First-principles data

compound, symmetry, theory, result
ThPaSbN₂, I4mm, DFT-r2SCAN, Pa–N nearest-neighbor distance 2.25 angstrom; Th–N nearest-neighbor distance 2.38 angstrom; Pa–Sb nearest-neighbor distance 3.45 angstrom
MgMnP₂O₇, C2, r²SCAN+U, electron effective mass at 13° from the a axis 0.52 mₑ; electron effective mass along b 0.57 mₑ; effective electron mass at 13° to the ab-plane normal 0.61 mₑ
CuMnSn2Se5, Cmc21, DFT-r2SCAN, net magnetization 0.17 T; spin polarisation P(E_F) 54 %
MgHfIr₂, P4/mmm, DFT-r2SCAN, average net Bader charge per Mg atom 1.63 e; average net Bader charge per Hf atom 1.79 e; average net Bader charge per Ir atom -1.71 e
Sc₃Mn₂Ga₆, Pnma, DFT-r2SCAN, "resistivity × MFP, worst axis 85.4 ×10⁻¹⁶ Ω m²"
Rb3Cr(O2)4, I-42m, r²SCAN shifted to the HSE06 gap, long-wavelength limit of the optical refractive index n_∞ 1.76; ion-clamped dielectric constant 3.08; refractive index n (λ = 589 nm) 1.79; optical birefringence (λ → ∞) 0.027; optical anisotropy Δn (589 nm) 0.023; ν_d 26
CaSi(PO₄)₂, P3̄, DFT-r2SCAN, m_h (∥ ab) 3.3 mₑ; effective hole mass along the crystallographic c axis 2.1 mₑ
HfVSb, I4/mmm, DFT-r2SCAN, calculated bandgap energy 0.00 eV
BaPdAu₁₁, C2/m, DFT-r2SCAN, V_zz(Ba) -1.16 ×10²¹ V/m²; electric field gradient asymmetry η at the barium nucleus 0.37; unsigned quadrupole coupling constant (QCC) of Ba 6.63 MHz; highest Ba NQR frequency 3.39 MHz; V_zz(Pd) 5.76 ×10²¹ V/m²; electric field gradient asymmetry η at the palladium nucleus 0.54
Eu₃AuO₆, P1̄, DFT-r2SCAN, onset of opposite-spin states below the top of the valence band 0.68 eV; absolute difference between majority- and minority-spin CBM energies 1.65 eV
C₁₂H₁₂B₂N₄, P2₁/c, r²SCAN+rVV10, H–N nearest-neighbor distance 1.01 angstrom; C–H nearest-neighbor distance 1.08 angstrom; C–N nearest-neighbor distance 1.38 angstrom; B–N nearest-neighbor distance 1.44 angstrom
Hf₇N₈, P1̄, DFT-HSE06, calculated bandgap energy 0.00 eV